Task: estimate the DFT (r2SCAN) result for calcium orthostannate (Ca2SnO4) [Imma, #74].
Answer: 5s orbital population per Sn atom (occupied states) 0.7, mean energy of the filled tin 5s states measured from the valence band edge -5.74 eV, 5p orbital population per Sn atom (occupied states) 0.9, mean energy of the filled tin 5p states measured from the valence band edge -3.24 eV, 2p orbital population per O atom (occupied states) 5.2 and mean energy of the filled oxygen 2p states measured from the valence band edge -1.57 eV

Q: What does r²SCAN+U give for V3F10 [Pmma, #51]?
A: The 3d orbital population per V atom (occupied states) is 2.8, the DOS-weighted average of E − EF over occupied V 3d states is -3.27 eV, the 2p orbital population per F atom (occupied states) is 5.6 and the DOS-weighted average of E − EF over occupied F 2p states is -4.95 eV.

Task: estimate the r²SCAN+rVV10 result for Y5Sb4Se [I4/mmm, #139].
Answer: 4d orbital population per Y atom (occupied states) 2.0, DOS-weighted average of E − EF over occupied Y 4d states -3.13 eV, 5s orbital population per Sb atom (occupied states) 1.5, DOS-weighted average of E − EF over occupied Sb 5s states -9.60 eV, 5p orbital population per Sb atom (occupied states) 3.9 and DOS-weighted average of E − EF over occupied Sb 5p states -2.72 eV

Task: estimate the DFT (r2SCAN) result for Sr3W5N12 [Ia-3d, #230].
Answer: 5d orbital population per W atom (occupied states) 3.4, mean energy of the filled tungsten 5d states measured from the valence band edge -3.77 eV, 2p orbital population per N atom (occupied states) 4.2 and mean energy of the filled nitrogen 2p states measured from the valence band edge -2.47 eV

Q: What does DFT (r2SCAN) give for ScTiNb [P4/nmm, #129]?
A: The 3d orbital population per Sc atom (occupied states) is 1.8, the DOS-weighted average of E − EF over occupied Sc 3d states is -0.86 eV, the 3d orbital population per Ti atom (occupied states) is 2.8, the DOS-weighted average of E − EF over occupied Ti 3d states is -1.05 eV, the 4d orbital population per Nb atom (occupied states) is 4.4 and the DOS-weighted average of E − EF over occupied Nb 4d states is -1.68 eV.

Q: What does DFT (r2SCAN) give for Zn2GaAl2 [C2/m, #12]?
A: The 3p orbital population per Al atom (occupied states) is 2.4 and the DOS-weighted average of E − EF over occupied Al 3p states is -4.48 eV.

Q: What does r²SCAN+rVV10 give for GdHBrCl [P-3m1]?
A: The 5d orbital population per Gd atom (occupied states) is 1.9, the 4f orbital population per Gd atom (occupied states) is 7.1, the mean energy of the filled gadolinium 4f states measured from the valence band edge is -3.56 eV, the 1s orbital population per H atom (occupied states) is 1.2, the mean energy of the filled hydrogen 1s states measured from the valence band edge is -1.97 eV and the 4p orbital population per Br atom (occupied states) is 5.3.

Task: estimate the DFT (r2SCAN) result for Ti2ZnN [P63/mmc].
Answer: 3d orbital population per Ti atom (occupied states) 2.8, DOS-weighted average of E − EF over occupied Ti 3d states -2.32 eV, 3d orbital population per Zn atom (occupied states) 9.9, DOS-weighted average of E − EF over occupied Zn 3d states -6.92 eV, 2p orbital population per N atom (occupied states) 4.1 and DOS-weighted average of E − EF over occupied N 2p states -5.56 eV

Q: What does r²SCAN+rVV10 give for SrGeSe2 [C2/c, #15]?
A: The 4s orbital population per Ge atom (occupied states) is 1.9, the mean energy of the filled germanium 4s states measured from the valence band edge is -6.55 eV, the 4p orbital population per Ge atom (occupied states) is 2.0, the 4p orbital population per Se atom (occupied states) is 4.9 and the mean energy of the filled selenium 4p states measured from the valence band edge is -2.29 eV.

Task: estimate the DFT (r2SCAN) result for Ti2NbP2 [P4/mbm, #127].
Answer: 3d orbital population per Ti atom (occupied states) 3.0, DOS-weighted average of E − EF over occupied Ti 3d states -2.48 eV, 4d orbital population per Nb atom (occupied states) 4.5, DOS-weighted average of E − EF over occupied Nb 4d states -2.56 eV, 3p orbital population per P atom (occupied states) 3.7 and DOS-weighted average of E − EF over occupied P 3p states -4.83 eV

Task: estimate the r²SCAN+rVV10 result for Cs2In2Cl5 [Imma].
Answer: 5p orbital population per Cs atom (occupied states) 6.0, DOS-weighted average of E − EF over occupied Cs 5p states -9.69 eV, 5s orbital population per In atom (occupied states) 1.5, DOS-weighted average of E − EF over occupied In 5s states -4.49 eV, 5p orbital population per In atom (occupied states) 1.0 and 3p orbital population per Cl atom (occupied states) 5.5

Task: estimate the DFT (r2SCAN) result for YIrH3 [Cmcm, #63].
Answer: 4d orbital population per Y atom (occupied states) 2.0, DOS-weighted average of E − EF over occupied Y 4d states -4.29 eV, 5d orbital population per Ir atom (occupied states) 8.0, DOS-weighted average of E − EF over occupied Ir 5d states -3.54 eV, 1s orbital population per H atom (occupied states) 1.1 and DOS-weighted average of E − EF over occupied H 1s states -6.68 eV